DFT results

Calculations on N substituting for O (next to 1 Hf and 1 Zr) in Ba2HfZrO6 (P4/mmm) (16.7% N) with PBEsol (remark: doubtful) yield a highest spin moment of any atom of 0.509 μ_B.

With PBEsol, we obtain for the (100) face of marcasite-type ruthenium diphosphide (Pnnm, orthorhombic) (12.8 Å thick film) a surface energy σ of 2.8 J m⁻².

With PBE, we obtain for an Y substitutional (Y_Li) (site 1 of 2) in 9R elemental lithium (R3̄m, rhombohedral) (substitution level 1/48) a substitution energy of 0.9 eV.

With SevenNet-0 (machine-learned potential), we obtain for Sr2ZrTiO6 (I4/m) a volume of 13 Å³/atom.

With PBEsol, we obtain for S substituting for N (next to 3 Si) in Ge3Si3N8 (R3) (1 in 16) (remark: doubtful) a substitution energy of 3.5 eV.

With PBEsol, we obtain for the (101) face of tetragonal AgAu (P4/mmm, tetragonal) (11.7 Å thick film) an average nearest-neighbour interatomic distance of 2.854 Å, a slab thickness d between the centres of the outermost atoms of 9.403 Å and a shortest interatomic distance d_min of 2.854 Å.

Calculations on the (100) face of orthorhombic KLaC₂O₆ (Pmn2₁, orthorhombic) (5.1 Å thick film) with PBEsol yield an electron affinity (EA) of 2.3 eV.

As measured, Zn3InGaO6 (amorphous) has an optical gap of 2.95 eV (298 K, nominal target composition, film Zn content differs, Tauc plot). Calculations on a Cd substitutional on In (Cd_In) in rhombohedral Zn₃InGaO₆ (R3m, rhombohedral) (substitution level 1/4) with HSE06 yield a calculated largest energy gap near the Fermi level of 2.253 eV, a calculated ε(lowest unoccupied) − ε(highest occupied) of 0.000 eV and a highest spin moment of any atom of 0.151 μ_B.

Calculations on rhombohedral Zr₃O (R3̄c, rhombohedral) with PBE yield a density of states within about 0.4 eV of the Fermi energy of 0.622 states/eV per atom.

With rSCAN, we obtain for a neutral Te vacancy (V_Te) (site 2 of 5) in monoclinic ordered Hg₀.₈Zn₀.₂Te (Cm, monoclinic) (30-atom simulation cell, with respect to the elemental phases) (remark: doubtful: it includes the strain energy of another functional's geometry) a defect formation enthalpy ΔHf of 1.7 eV.

Calculations on the (112̄0) face of rhombohedral ordered Ga₀.₄In₀.₆As (R3m, rhombohedral) (6.3 Å thick film) with r²SCAN yield a valence band maximum below the vacuum level of 5.2 eV.

Calculations on a sheet of dibismuth tritelluride (Bi₂Te₃) with AM05 yield a valence band maximum below the vacuum level of 5.3 eV.

Calculations on a sheet of Ga2TeS with PBE (remark: doubtful) yield an electron affinity (EA) of 4.6 eV.

Calculations on the (100) surface of TiMoCu2 (Pmn21) (8.8 Å film) with LDA yield a WF of 4.8 eV.

With r2SCAN+SOC, we obtain for neutral B in an interstitial position (Bᵢ) in monoclinic ordered Hf₀.₅Ti₀.₅Ge₀.₅Si₁.₅ (C2, monoclinic) (cell size N_atoms = 36) a density of states within about 0.4 eV of the Fermi energy of 0.273 states/eV per atom.

With PBEsol, we obtain for the (100) surface of Ba4Sr (I4/m) (5.4 Å film) a surface energy σ of 0.4 J m⁻².

Calculations on the (110) face of zinc-blende copper monochloride (11.2 Å thick film) with PET-OMat-S+D3(BJ) (machine-learned potential) yield a surface energy σ of 0.1 J m⁻².

With PBE, we obtain for a neutral Si vacancy in GeSi2N4 (I-42d) (28-atom cell) a net magnetic moment of the simulation cell (spin only) of 4 μ_B and a highest spin moment of any atom of 0.470 μ_B.

Calculations on a neutral Na vacancy in NaYS2 (R-3m) (28-atom cell, from the pure elements) with SevenNet-l3i5 (machine-learned potential) yield a defect formation enthalpy ΔHf of 2.5 eV.

With rigid-ion Morse (force field), we obtain for trigonal BaSr₂Zr₃O₉ (P3̄m1, trigonal) a volume of 15 Å³/atom.

Calculations on the (112̄0) face of rhombohedral ordered PbSe₀.₅Te₀.₅ (R3̄m, rhombohedral) (6.6 Å thick film) with MACE-MPA-0 (machine-learned potential) yield a surface energy σ of 0.4 J m⁻².

Calculations on the (101̄0) face of rhombohedral RhCo (R3̄m, rhombohedral) (3.8 Å thick film) with PBEsol (remark: doubtful: it includes the strain energy of another functional's geometry) yield a surface energy σ of 2.9 J m⁻².

Calculations on a neutral Te vacancy (site 6 of 6) in a sheet of Bi2InSbTe6 (20-atom cell) with PBE yield a z_max − z_min of the atomic positions of 7.480 Å, an avg. 1NN radial relaxation around the defect (+ outward, − inward) of -0.036 Å and a max. displacement of host atoms of 0.176 Å.

With PBE, we obtain for a Br substitutional on Se (Br_Se) in a sheet of TiSSe (x_Br = 25%) a density of states within about 0.4 eV of the Fermi energy of 0.425 states/eV per atom.